Calculated properties

FeLa2LiO6 (space group R-3), Ge_{O}, substitution level 1/24 by HSE06 hybrid DFT (remark: not the ground state) -> calculated gap between filled and empty levels 1.624 eV, net spin moment of the cell 16 μB, largest spin moment on one atom 3.355 μB
Au3BaSi (space group P4/nmm) by PET-MAD-S 1.6 (machine-learned potential) -> bulk modulus 72 GPa